DFT results

(111) twin–matrix interface in NiSi (structure type MnP) by LAK + Landauer transport (remark: the same calculation in r2SCAN missed its lab check on pure metals' clean boundaries) => RA product 1.62 fΩ m², mean electron reflectance 49.6 %, Landauer conductance divided by cross-sectional area 0.3057 ×10¹⁵ S/m²